First-principles data

Q: What does DFT-HSE06 give for ordered Mg0.2Hg0.6Zn0.2Te [R3m, No. 160]?
A: The calculated energy gap is 0.56 eV.

Task: estimate the DFT-r2SCAN result for Sc_Ti in ilmenite NiTiO3 (substitution level 1/8) (remark: not the ground state).
Answer: substitution energy 1.03 eV

Q: What does BEEF-vdW give for the (11-20) surface of CdHgSeTe [R3m] (8.9 Å film)?
A: The IP is 5.54 eV.

Task: estimate the DFT-HSE06 result for GaB2P3 [Imm2].
Answer: calculated energy gap 1.16 eV

Q: What does DFT-PBEsol give for La2Ni2AsP [P-6m2]?
A: The E_f is -1.15 eV per atom.

Task: estimate the DFT-HSE06 result for Pb2TiNbO6 [Fm-3m].
Answer: N(E) within ~0.4 eV of E_F 0.227 states/eV per atom

Q: What does PBEsol+DMFT give for CrIrAl2 [Fm-3m, No. 225]?
A: The largest persistent d-electron local moment in the paramagnet is 2.999 Bohr magnetons and the largest instantaneous d-shell magnetic moment is 3.309 Bohr magnetons.

Task: estimate the DFT-HSE06 result for a (10-10) slab of Co2Ga2Ge [P-3m1, No. 164] (6.8 Å thick).
Answer: N(E) within ~0.2 eV of E_F 0.466 states/eV per atom

Task: estimate the HISS result for a (1 0 0) slab of Mg2Pd5Al [Pbam, No. 55] (13.5 Å thick).
Answer: N(E) within ~0.2 eV of E_F 0.240 states/eV per atom

Q: What does DFT-HSE06 give for Ag_Pd (7-fold site) in Sr3PtPd8 [C2/m, No. 12] (substitution level 1/24)?
A: The N(E) within ~0.4 eV of E_F is 0.438 states/eV per atom.

Task: estimate the SCAN+rVV10 result for Sr2ZnNBi [P21/m, No. 11] (remark: doubtful: the gap is so narrow that the bands may be inverted).
Answer: electron band mass 0.05 m0

Task: estimate the rev-vdW-DF2 result for a nanosheet of tetragonal BiOCl [P4/nmm, No. 129] (layer count 2).
Answer: direction-averaged hole mass m_h (harmonic mean) 0.761 m0

Q: What does DFT-PBEsol give for Va_In[0] (site 2 of 5) in ordered In0.625Al0.375As [Cm, No. 8] (32-atom supercell) (remark: doubtful)?
A: The total spin moment per cell is 0.080 Bohr magnetons and the maximum site-projected spin moment is 0.021 Bohr magnetons.

Q: What does MACE-MPA-0 (machine-learned potential) give for Ar_i[0] in CsTiO6I [P312, No. 149] (27-atom supercell, elemental reference states)?
A: The energy of formation is 0.76 eV.

Task: estimate the optB86b-vdW result for Hf substituting for Zr in ZrNb2CN2 [P-3m1] (1 in 4) (remark: doubtful: it includes the strain energy of another functional's geometry).
Answer: substitution energy -0.07 eV

Task: estimate the DFT-r2SCAN result for a slab model of the (10-10) surface of CrRh2 (thickness ~12 Å, Pd replacing the outermost Rh atoms) (remark: doubtful).
Answer: workfunction 4.75 eV

Task: estimate the PET-OMat-S (machine-learned potential) result for Y2PTe [P63/mmc, No. 194] (remark: without LO-TO splitting).
Answer: maximum zone-center phonon frequency (no LO-TO splitting) 291 1/cm

Task: estimate the DFT (LDA) result for Sn_P in Sr2P2O7 [C2/m, No. 12] (dopant: Sn, 25%).
Answer: total spin moment per cell 0.999 Bohr magnetons and maximum site-projected spin moment 0.171 Bohr magnetons

Task: estimate the DFT-r2SCAN result for Nb_Ca in CaCu2O3 [Pmmn, No. 59] (substitution level 1/8).
Answer: lattice constant a 4.281 Å, unit-cell edge length b 9.743 Å, c-axis lattice parameter 3.502 Å, mean dopant-site bond length (CN = 6) 2.024 Å and lattice volume change on a per-atom basis 0.129 %

Q: What does DFT-r2SCAN give for Ni5Ag3 [Cmmm, No. 65] (remark: doubtful)?
A: The atomic volume is 13.0 Å^3/atom.

Task: estimate the DFT-r2SCAN result for a neutral N vacancy in BaPtN [P42/mmc] (24-atom cell).
Answer: N(E) within ~0.4 eV of E_F 0.373 states/eV per atom

Task: estimate the HISS result for GdYSc2O6 [Pmn21, No. 31].
Answer: atomic volume 12.3 Å^3/atom

Task: estimate the DFT-PBEsol result for a (10-10) slab of ZrPd4Al3 [R-3m, No. 166] (6.3 Å thick).
Answer: surface energy γ 1.77 J m⁻²

Q: What does MACE-MPA-0 (machine-learned potential) give for La3RuSn [P21/m, No. 11] (remark: without LO-TO splitting)?
A: The maximum zone-center phonon frequency (no LO-TO splitting) is 147 1/cm.